Simulation summary

## TiTaAl (space group P6_3/mmc, #194)
PET-OMat-S (machine-learned potential) results
shear modulus (VRH average): 72.34 GPa
Young's modulus (Voigt–Reuss–Hill average): 185.2 GPa
C11: 245.3 GPa
C12: 111.0 GPa
C13: 63.19 GPa
C33: 296.1 GPa

## SnGe2SSe5 (space group Cm, #8)
rev-vdW-DF2 results
shear modulus (VRH average): 19.16 GPa
Young's modulus (Voigt–Reuss–Hill average): 48.70 GPa
ω_max(Γ) of the simulation cell: 297.8 cm⁻¹
mixing enthalpy with respect to P31m Sn3SSe5 and P31m Ge3SSe5: 11.45 meV/atom
ν_H: 0.271

## La2PdN2 (space group I4/mmm, #139)
r2SCAN meta-GGA results
shear modulus (VRH average): 52.68 GPa
Young's modulus (Voigt–Reuss–Hill average): 137.5 GPa
ν_H: 0.305
polycrystalline longitudinal sound velocity: 4.950 km/s
v_t (polycrystal): 2.623 km/s
Debye temperature from elastic wave velocities: 333.8 K

## Ti2MoAl3 (space group Cmmm, #65)
PET-OMat-S (machine-learned potential) results
shear modulus (VRH average): 66.02 GPa
Young's modulus (Voigt–Reuss–Hill average): 169.3 GPa
ν_H: 0.282
polycrystalline longitudinal sound velocity: 6.754 km/s
v_t (polycrystal): 3.719 km/s
Debye temperature from elastic wave velocities: 491.7 K

## CaMg4Pd2 (space group P4_2/mnm, #136)
MACE-MPA-0 (machine-learned potential) results
shear modulus (VRH average): 20.23 GPa
Young's modulus (Voigt–Reuss–Hill average): 53.70 GPa
C11: 68.44 GPa
C12: 41.03 GPa
C13: 43.21 GPa
C33: 76.16 GPa

## Sr2AsBr (space group I4_1/amd, #141)
HSE06 hybrid DFT results
shear modulus (VRH average): 19.76 GPa
Young's modulus (Voigt–Reuss–Hill average): 48.31 GPa
C11: 82.48 GPa
C12: 16.29 GPa
C13: 13.38 GPa
C33: 33.60 GPa

## Hg2ZnTe3 (space group I-4m2, #119)
PET-MAD-S 1.6 (machine-learned potential) results
shear modulus (VRH average): 15.56 GPa
Young's modulus (Voigt–Reuss–Hill average): 41.54 GPa
C11: 66.19 GPa
C12: 22.32 GPa
C13: 36.18 GPa
C33: 56.19 GPa

## Ga3Al2N3P2 (space group R3m, #160)
PET-MAD-S 1.6 (machine-learned potential) results
shear modulus (VRH average): 70.22 GPa
Young's modulus (Voigt–Reuss–Hill average): 177.7 GPa
C11: 215.9 GPa
C12: 63.49 GPa
C13: 74.16 GPa
C33: 292.6 GPa

## Sb4Se4TeS (space group C2/m, #12)
r²SCAN+D3(BJ) results
shear modulus (VRH average): 21.07 GPa
Young's modulus (Voigt–Reuss–Hill average): 52.38 GPa
mixing enthalpy with respect to R-3m Sb2Se2Te and R-3m Sb2Se2S: 20.82 meV/atom
ν_H: 0.243

## CsCaHF2 (space group P4/mmm, #123)
DFT-LDA results
shear modulus (VRH average): 30.62 GPa
Young's modulus (Voigt–Reuss–Hill average): 76.06 GPa
C11: 125.6 GPa
C12: 30.04 GPa
C13: 18.82 GPa
C33: 73.50 GPa

## Ti3MoRh2 (space group P4/mmm, #123)
SevenNet-0 (machine-learned potential) results
shear modulus (VRH average): 30.35 GPa
Young's modulus (Voigt–Reuss–Hill average): 85.99 GPa
C11: 198.8 GPa
C12: 160.3 GPa
C13: 155.1 GPa
C33: 209.6 GPa

## Y4N2Br5Cl (space group Cm)
SevenNet-l3i5+D3(BJ) (machine-learned potential) results
shear modulus (VRH average): 15.67 GPa
Young's modulus (Voigt–Reuss–Hill average): 39.03 GPa
ω_max(Γ) of the simulation cell: 564.2 cm⁻¹
mixing enthalpy with respect to C2/m Y2NCl3 and C2/m Y2NBr3: -3.586 meV/atom
ν_H: 0.246
polycrystalline longitudinal sound velocity: 3.175 km/s